α-quartz SiO2(10-10) surface with 7.6 vicinal silanols/nm², band of the rock of CH3 bonded to Si (the highest in wavenumber of 3 such; 3 modes per cell) at the reacting site after the step O-H* + SiMe3(NMe2) → O-SiMe3* + HNMe2, 1.3 nm² cell; rev-vdW-DF2 (remark: such values missed their lab check in r2SCAN+rVV10; the product may have lower forms); intensity-weighted average harmonic wavenumber 847 cm⁻¹